* TaIr$_{2}$In in I4/mmm, No. 139: r2SCAN meta-GGA resistivity from phonons at 300 K (in the basal plane) 57.40 μΩ cm, resistivity from phonons at 300 K (along c) 10.17 μΩ cm, electron-phonon coupling constant λ 0.173, electrons' mean free path at 300 K 18.61 nm
* In$_{3}$GaPSb$_{3}$ in Pm, No. 6: r2SCAN meta-GGA (remark: without LO-TO splitting) highest zone-center phonon frequency 284 cm-1
* CdMg$_{3}$Se$_{3}$Te in R3m, No. 160: r2SCAN meta-GGA calculated smallest direct gap 2.201 eV
* MoW$_{2}$N$_{6}$ in C222, No. 21: MACE-MPA-0 (machine-learned potential) formation energy -0.17 eV/atom